r2SCAN meta-GGA run on cubic As1 B1 (space group F-43m, no. 216), (100) equi-biaxial tensile straining with free Poisson relaxation perpendicular to the plane (remark: on a k-mesh that may miss the band edges) finished: calculated bandgap under a biaxial strain of 10% = 0.00 eV, calculated bandgap under a biaxial strain of 12% = 0.00 eV, calculated bandgap under a biaxial strain of 14% = 0.00 eV, calculated bandgap under a biaxial strain of 16% = 0.00 eV, calculated bandgap under a biaxial strain of 18% = 0.00 eV, calculated bandgap under a biaxial strain of 20% = 0.00 eV